| crystal | space group | method | formation energy [eV/atom] |
|---|---|---|---|
| CsFeF4 | P4/mbm | r2SCAN+U | -2.85 |
| InSnCl5 | P21 | HSEsol | -1.09 |
| ZnPtF6 | R-3 | r²SCAN | -1.96 |
| Ca4Zr3Sb2F30 | C2/m | PBE0 | -3.53 |